formula, case, method, result
clean Ru(0001), "O atom (bonded to H and C, and to Ru of the surface) of intact adsorbed iPrOH, coverage 0.99 per nm²", r2SCAN on r2SCAN+rVV10 geometries, "ground-state q_Bader(O) -1.18 e; final-state partial charge on O from Bader analysis, including the charge of the core hole -0.83 e; Bader electron gain ΔN of the adsorbate in response to core ionization (overestimates the transferred charge) 0.44"
gaseous phenol, "O atom (bonded to H and C), isolated molecule", r2SCAN on r2SCAN+rVV10 geometries, "ground-state q_Bader(O) -1.17 e; final-state partial charge on O from Bader analysis, including the charge of the core hole -0.86 e"